Y2Zr2O7 [P2_1] was studied in DFT-r2SCAN, where its per-atom electron population of the occupied Y(4d) states equals 1.1, its occupied Y 4d band centre relative to the VBM equals -2.32 eV, its per-atom electron population of the occupied Zr(4d) states equals 1.8, its occupied Zr 4d band centre relative to the VBM equals -2.84 eV, its per-atom electron population of the occupied O(2p) states equals 4.9 and its occupied O 2p band centre relative to the VBM equals -1.81 eV. Within DFT-r2SCAN, AlSnO3 [P-31m] is found to have a per-atom electron population of the occupied Al(3p) states of 0.6, an occupied Al 3p band centre relative to the VBM of -3.72 eV, a per-atom electron population of the occupied Sn(5s) states of 0.9, an occupied Sn 5s band centre relative to the VBM of -6.38 eV, a per-atom electron population of the occupied Sn(5p) states of 1.3 and an occupied Sn 5p band centre relative to the VBM of -3.38 eV. Ce2RuZn4 [P4/nmm] was studied in DFT-r2SCAN, where its per-atom electron population of the occupied Ce(5d) states equals 3.0, its centroid of the occupied Ce 5d PDOS (EF = 0) equals -2.58 eV, its per-atom electron population of the occupied Ce(4f) states equals 1.2, its centroid of the occupied Ce 4f PDOS (EF = 0) equals -0.88 eV, its per-atom electron population of the occupied Ru(4d) states equals 7.5 and its centroid of the occupied Ru 4d PDOS (EF = 0) equals -2.50 eV. Eu4N2HBr [R-3m] was studied in DFT-r2SCAN, where its per-atom electron population of the occupied H(1s) states equals 1.2, its centroid of the occupied H 1s PDOS (EF = 0) equals -4.61 eV, its per-atom electron population of the occupied Br(4p) states equals 5.2 and its centroid of the occupied Br 4p PDOS (EF = 0) equals -5.63 eV. La2YRh9 [R-3m] was studied in DFT-r2SCAN, where its per-atom electron population of the occupied La(5d) states equals 2.2, its centroid of the occupied La 5d PDOS (EF = 0) equals -2.44 eV, its per-atom electron population of the occupied La(4f) states equals 0.2, its centroid of the occupied La 4f PDOS (EF = 0) equals -1.68 eV, its per-atom electron population of the occupied Y(4d) states equals 1.8 and its centroid of the occupied Y 4d PDOS (EF = 0) equals -2.56 eV. Within DFT-r2SCAN, Lu2Pd2Pb [P4/mbm] is found to have a per-atom electron population of the occupied Lu(5d) states of 2.0, a centroid of the occupied Lu 5d PDOS (EF = 0) of -2.72 eV, a per-atom electron population of the occupied Lu(4f) states of 14, a centroid of the occupied Lu 4f PDOS (EF = 0) of -5.22 eV, a per-atom electron population of the occupied Pd(4d) states of 9.3 and a centroid of the occupied Pd 4d PDOS (EF = 0) of -3.49 eV. Within r²SCAN+rVV10, C20H20F6PS12 [P1] is found to have a per-atom electron population of the occupied C(2p) states of 2.7, a centroid of the occupied C 2p PDOS (EF = 0) of -6.35 eV, a per-atom electron population of the occupied H(1s) states of 0.6, a centroid of the occupied H 1s PDOS (EF = 0) of -6.68 eV, a per-atom electron population of the occupied P(3p) states of 0.8 and a centroid of the occupied P 3p PDOS (EF = 0) of -9.94 eV. fluorite-type LuH2 [Fm-3m] was studied in DFT-r2SCAN, where its per-atom electron population of the occupied Lu(5d) states equals 2.2, its centroid of the occupied Lu 5d PDOS (EF = 0) equals -3.58 eV, its per-atom electron population of the occupied Lu(4f) states equals 14, its centroid of the occupied Lu 4f PDOS (EF = 0) equals -5.05 eV, its per-atom electron population of the occupied H(1s) states equals 1.1 and its centroid of the occupied H 1s PDOS (EF = 0) equals -5.65 eV. KCuScF6 [C2] was studied in r²SCAN+U, where its per-atom electron population of the occupied F(2p) states equals 5.7 and its occupied F 2p band centre relative to the VBM equals -2.63 eV. Ca6P3O [Cmc2_1] was studied in r²SCAN+rVV10, where its per-atom electron population of the occupied P(3p) states equals 4.9, its centroid of the occupied P 3p PDOS (EF = 0) equals -3.04 eV, its per-atom electron population of the occupied O(2p) states equals 5.4 and its centroid of the occupied O 2p PDOS (EF = 0) equals -4.95 eV. Ba2ScInO6 [Fm-3m] was studied in DFT-r2SCAN, where its per-atom electron population of the occupied Ba(5p) states equals 5.9, its centroid of the occupied Ba 5p PDOS (EF = 0) equals -10.45 eV, its per-atom electron population of the occupied Sc(3d) states equals 1.3, its centroid of the occupied Sc 3d PDOS (EF = 0) equals -2.13 eV, its per-atom electron population of the occupied In(5s) states equals 0.5 and its centroid of the occupied In 5s PDOS (EF = 0) equals -4.69 eV. LaGa2Bi [P4/mmm] was studied in r²SCAN+rVV10, where its per-atom electron population of the occupied La(5d) states equals 2.4, its centroid of the occupied La 5d PDOS (EF = 0) equals -2.68 eV, its per-atom electron population of the occupied La(4f) states equals 0.2, its centroid of the occupied La 4f PDOS (EF = 0) equals -1.35 eV, its per-atom electron population of the occupied Ga(4s) states equals 1.4 and its centroid of the occupied Ga 4s PDOS (EF = 0) equals -5.48 eV.